Computed values

amorphous Al<sub>2</sub>O<sub>3</sub> surface with an OH density of 7.2 nm⁻², trimethylgallium adsorbed on a full inhibitor layer of aniline (bound by aniline + OH* → C6H6N* + H2O; 4.5 per nm²), less one molecule per cell,, 1.11 nm² cell, gas at 10 Pa by transition-state theory on optB88-vdW//r2SCAN+rVV10 (remark: not checked against measurements; one patch of a glass that a learned potential made; the slab has a lower form; with estimated vibrations) → log10 θ<sub>mol</sub>,eq (fractional, non-reactive) at 250 °C -3.0
bare ruthenium(0001), TiCl4 adsorbed on a full inhibitor layer of acetylacetone (enol) (bound by Hacac → C5H7O2* + ½ H2; 2.5 per nm²), less one molecule per cell,, 1.57 nm² cell, gas at 10 Pa by transition-state theory on r2SCAN+rVV10 (remark: not checked against measurements; with estimated vibrations) → log10 θ<sub>mol</sub>,eq (fractional, non-reactive) at 250 °C -0.3
amorphous SiO<sub>2</sub> surface with an OH density of 4.1 nm⁻², Hf(NO3)4 adsorbed on a full inhibitor layer of (dimethylamino)trimethylsilane (bound by SiMe3(NMe2) + H* → SiC3H9* + C2H7N; 2.8 per nm²), 1.45 nm² cell, gas at 10 Pa by transition-state theory on optB88-vdW//r2SCAN+rVV10 (remark: not checked against measurements; one patch of a glass that a learned potential made; the slab has a lower form; with estimated vibrations) → log10 θ<sub>mol</sub>,eq (fractional, non-reactive) at 250 °C -5.8
bare tungsten(110), tetrakis(dimethylamido)hafnium adsorbed on a full inhibitor layer of C6H6 (bound by C6H6 → C6H5* + ½ H2; 2.7 per nm²), less one molecule per cell,, 1.48 nm² cell, gas at 10 Pa by transition-state theory on optB88-vdW//r2SCAN+rVV10 (remark: not checked against measurements; with estimated vibrations) → log10 θ<sub>mol</sub>,eq (fractional, non-reactive) at 250 °C -8.3
bare TiN(100) surface, tricarbonyl(trimethylenemethane)ruthenium adsorbed on a full inhibitor layer of acetylacetone (enol) (bound by Hacac → C5H7O2* + ½ H2; 3.4 per nm²), 1.78 nm² cell, gas at 10 Pa by transition-state theory on r2SCAN+rVV10 (remark: not checked against measurements; its electronic state is in doubt; with estimated vibrations) → log10 θ<sub>mol</sub>,eq (fractional, non-reactive) at 250 °C -10.0
bare molybdenum(110), MoOCl4 adsorbed on a full inhibitor layer of aniline (bound by aniline → C6H6N* + ½ H2; 2.6 per nm²), less one molecule per cell,, 1.54 nm² cell, gas at 10 Pa by transition-state theory on r2SCAN+rVV10 (remark: not checked against measurements; with estimated vibrations) → log10 θ<sub>mol</sub>,eq (fractional, non-reactive) at 400 °C 0.0
amorphous HfO<sub>2</sub> surface with an OH density of 6.7 nm⁻², H2O adsorbed on a full inhibitor layer of butanethiol (bound by BuSH + OH* → C4H9S* + H2O; 3.3 per nm²), 1.19 nm² cell, gas at 10 Pa by transition-state theory on r2SCAN+rVV10 (remark: this method missed its lab check on layers' densities and losses; one patch of a glass that a learned potential made) → log10 θ<sub>mol</sub>,eq (fractional, non-reactive) at 250 °C -5.7
bare Cu(111), RuO4 adsorbed on a full inhibitor layer of aniline (bound by aniline → C6H6N* + ½ H2; 5.4 per nm²), less one molecule per cell,, 1.48 nm² cell, gas at 10 Pa by transition-state theory on optB88-vdW//r2SCAN+rVV10 (remark: not checked against measurements; it binds more strongly between the inhibitors; the adsorbed precursor is ionized, so this holds only at about one per cell; with estimated vibrations) → log10 θ<sub>mol</sub>,eq (fractional, non-reactive) at 250 °C -5.5
amorphous Si<sub>3</sub>N<sub>4</sub> surface with 4.3 NH<sub>2</sub> nm⁻² and 4.3 NH nm⁻², tris(dimethylamino)(methyl)silane adsorbed, 1.16 nm² cell, gas at 10 Pa by transition-state theory on ωB97M-V//r2SCAN+rVV10 (remark: not checked against measurements; one patch of a glass that a learned potential made; the slab has a lower form) → log10 θ<sub>mol</sub>,eq (fractional, non-reactive) at 250 °C -6.8